First-principles data

α-Al2O3 (R-3c), C on Al's site, charge -1 / HSE06 (partly with r2SCAN force constants) + T-matrix (remark: not checked against measurements; the defect's scattering is probably a little low; a charged defect's resonance can depend on the cell's size) / lowest resonant phonon-scattering frequency, sharp or broad, from the scattering phase shifts: 6.2 THz
aqueous cleavage of the Si-O bond of SiF-O at a corner of the prism Si6O9, on the edge between its two triangles, whose other corners bear H (a cluster model of SiO2) by water, neat H₂O, associative path, 3 added explicit H₂O / LC-ωPBE-D3(BJ)/SMD//B3LYP-D4 (remark: this method missed its lab check; the change with temperature is unreliable) / decadic logarithm of the Eyring–Polanyi rate per bond in s⁻¹ at 80 °C in neat water: 2.7 / decadic logarithm of the Eyring–Polanyi rate per bond in s⁻¹ at 160 °C in neat water: 3.0
an O vacancy with added 2 H near the interface of SiO2 on Si0.75Ge0.25(110) strained to Si, 0.3 Å into the amorphous SiO2 from interface 1 / DFT-r2SCAN (remark: one site in one model; not checked against measurements) / final-minus-initial energy of the passivation reaction, exchanging atoms with molecular H2, at EF = Ev + Eg/2 of Si0.75Ge0.25: -0.61 eV
bare WC(0001), ending in W, ordered monolayer of the thiol C10H5F17S (R-SH → RS* + ½ H2, R = 1H,1H,2H,2H-perfluorodecyl), 2.28 molecules per nm², 1 per cell / rev-vdW-DF2 / number of gauche torsions along the tails, Ng: 0 per cell / mean number of surface anchoring bonds: 3 per molecule / mean d(S_mol–W_surf): 2.53 Å
monoclinic HfO2 (P21/c), La on Hf's site next to Zr on Hf's site, net spin 1 μB at charge 0 and 0 μB at charge -1 / DFT-HSE06 / configuration coordinate displacement ΔQ for the 0/-1 transition: 3.57 amu^½ Å / maximum atomic displacement between charge states 0 and -1: 0.24 Å
Ru(0001), with a quarter layer of O in hcp hollows (2×2), band of the Mo-Cl stretch of Cl bonded to Mo and Ru (one mode per cell) at the reacting site after the step MoO2Cl2 → MoO2Cl* + Cl*, 1.0 nm² cell / DFT-PBEsol (remark: such values missed their lab check in r2SCAN+rVV10; the product may have lower forms) / harmonic frequency: 320 1/cm
Fe substituting for W next to O substituting for Se in free-standing single-layer 2H-WSe2 / DFT-HSE06 (remark: a charge is only barely stable) / maximum stable defect charge q_max: 1 e / smallest stable q (signed): -1 e
otherwise H-covered Ge(001) with a (2×1) reconstruction, reaction GeCl4(g) → GeCl3* + Cl* (dissociative adsorption; GeCl3 goes to the Sn atom and Cl to the Ge atom) at neighbouring atoms of two dimers in one row (bare Ge and bare Sn), 2.56 nm² surface cell / r2SCAN+rVV10 / interatomic distance of the newly created Ge-Sn bond in the reaction product: 2.64 Å / interatomic distance of the newly created Cl-Ge bond in the reaction product: 2.19 Å
[Fe(CN)2(H2O)4]⁺ cation in water, octahedral, doublet, ligand bound by 2 C; ligand, in any protonation state: cyanide / ωB97M-V/SMD//B3LYP-D4 with no outer waters / Fe charge in Knizia's intrinsic atomic orbital scheme: 1.31 e / IAO fragment charge averaged over the CN ligands: -0.56 e / mean net charge per inner-sphere water molecule in the intrinsic atomic orbital basis: 0.21 e / IAO partial charge of the most positively charged hydrogen atom: 0.457 e / Nα − Nβ on Fe: 1.07
pristine Al(111), band of the antisymmetric Mo-O stretch of O bonded to Al and Mo (mixed with the Al-O stretch of O bonded to Al and Mo; one mode per cell) at the reacting site after the step MoO2Cl2 → MoO2Cl* + Cl*, cell area 1.1 nm² / r2SCAN+rVV10 (remark: such values missed their lab check in r2SCAN+rVV10; the product may have lower forms) / harmonic frequency: 655 1/cm
H loss from adsorbed SiH4 to give SiH3* and H* on the Ni/Si termination of NiSi(111) after preadsorption of 2.6 PF3/nm², surface cell area 1.16 nm² / optB88-vdW//rev-vdW-DF2 (remark: the same calculation in rev-vdW-DF2 missed its lab check on clean surfaces' barriers; the clean surface's value is doubtful) / change in apparent activation energy relative to the clean surface, both measured from the gas phase: 0.00 eV
gas-phase dissociative electron attachment e⁻ + S(NEtMe)2 → S(NEtMe)⁻ + NEtMe / PBE0-D3(BJ)//ωB97X-D3(BJ) (remark: not checked against measurements) / thermodynamic threshold energy at 0 K: 0.83 eV
O at the Σ9 (221)[1-10] symmetric tilt grain boundary in bcc W, one solute atom per 0.90 nm² / DFT-r2SCAN (remark: not checked against measurements) / energy to move an interstitial solute from bulk W to the free surface, solute as found on cleavage (negative if bound): -5.05 eV
single F atom on a freestanding 1H-WS2 monolayer with one S vacancy in the top surface / transition-state theory on rev-vdW-DF2 on r2SCAN+rVV10 geometries (remark: not checked against measurements; bonds of the sheet break open; the atom probably desorbs more easily than it passes; rough, by a factor of ten or more; no tunnelling) / lg k (s⁻¹) for through-sheet crossing from the site reached on landing from above, 25 °C: -85.6 / lg k (s⁻¹) for through-sheet crossing from the site reached on landing from above, 400 °C: -30.9
Rh2Si (Pnma), interstitial C next to a vacancy of Rh, vacancy on the 4c Rh site whose nearest neighbor is Si at 2.39 Å / DFT-PBEsol (remark: not checked against measurements) / defect formation energy relative to the lowest-energy C site at the Rh-rich limit where a native defect becomes spontaneous: 3.32 eV / defect formation energy relative to the lowest-energy C site at the Si-rich limit where a native defect becomes spontaneous: 0.30 eV / formation energy relative to the most stable C site, at the midpoint of the chemical potential range: 1.25 eV
F interstitial in amorphous In-Ga-Zn-O (In:Ga:Zn = 2:3:1) / DFT-HSE06 (remark: a learned potential made the glass; not checked against measurements; a lower hop is often missed; one hop doesn't show how mobile it is) / σ(Em,min) over sites, F single hop, q = -1: 0.38 eV
clean (110) surface of RuAl, C atom (in C14H17Ru; bonded to H, 2 C and Ru; one of 4 alike) of reacted Ru(EtCp)2 (split into C14H17Ru (on Al and Ru) and H (on Ru)), surface coverage 1.00 nm⁻² / PBEsol ΔSCF on r2SCAN+rVV10 geometries (remark: not checked against measurements; other products may be lower) / core-level C 1s binding-energy shift (relative to C bonded to H, 2 C and Ru in gaseous Ru(EtCp)2, a weighted mean over 8 such atoms, after adding the adsorbate-free surface's work function): -0.90 eV
Si (Fd-3m, no. 227), interstitial helium atom at a 90° Shockley partial dislocation, Burgers vector 1/6⟨112⟩, line along ⟨110⟩, glide plane (111), core structure: glide set, with the double-period reconstruction, one defect per 15.4 Å of line / dielectric-dependent r2SCAN hybrid on r2SCAN geometries (remark: the same calculation in r2SCAN missed its lab check) / defect–dislocation interaction energy at defect charge q = 0, with attraction counted as positive: 0.56 eV
fluorine substituting for oxygen in amorphous indium gallium oxide with In:Ga = 1:1 / HISS (remark: a learned potential made the glass; not checked against measurements; a lower hop is often missed; one hop doesn't show how mobile it is) / σ(Em,min) over sites, F single hop, q = +1: 0.82 eV
α-quartz SiO2 (P3221), Ge on Si's site next to Zr on Si's site, net spin 0 μB at charge 0 and 1 μB at charge -1 / DFT-r2SCAN (remark: the same atoms are lower as another defect; the pair isn't bound at some charges; one vibration describes it poorly; such barriers missed their lab check, and real ones can be far lower) / classical hole capture barrier at charge -1 from the configuration coordinate diagram: 2.00 eV
4H-SiC, vanadium at the silicon position adjacent to boron at the carbon position, 4H polytype, charge -1, spin 1/2, on the quasi-cubic site of C and the quasi-cubic site of Si, about Cs symmetry, nucleus: Si with 3 C at 1.90 to 1.92 Å and 1 B at 1.92 Å, 3.21 Å from the atom with the most spin, mean of 2 alike / DD-PBE0 on HSE06 geometries (remark: a mean over unlike nuclei or directions; sensitive to the k-mesh) / Voronoi spin population of the atom: 0.008 electrons
P(CH3)3 adsorbed on the Al/Cu-terminated (001) surface of η2-CuAl, indexed with b < c < a / rev-vdW-DF2 (remark: this method missed its lab check) / E_ads (negative if bound): -1.37 eV / ΔEf (vs. CH4(g), PH3(g), H2(g)): -0.02 eV
an extra Hf atom in amorphous Ti35Al15N50, relaxed from the largest voids, mean over sites / DFT-r2SCAN (remark: a learned potential made the glass) / net atomic charge of Hf at its resting site from Bader analysis: 2.19 e / volume of the Bader basin of Hf at its resting site: 11.8 Å^3 / on-site magnetic moment of hafnium in its relaxed configuration: 0 μB / nearest-neighbor distance of Hf in the relaxed structure: 2.09 Å
amorphous Al2O3 on β-Ga2O3(-201), O atom (bonded to 3 Al at 1.73 to 2.15 Å; 4.5 Å from the defect's centre; 3.4 Å into the amorphous Al2O3 from the interface) at an O vacancy (charge 0; 2.6 Å into the amorphous Al2O3 from the interface) in a stack / r2SCAN ΔSCF on HSE06 geometries (remark: atoms' shifts narrowly missed their lab check; one small model of the interface; the glass has partly ordered; includes this model's interface dipole) / O 1s XPS binding-energy shift relative to the mean peak position in defect-free β-Ga2O3: -0.04 eV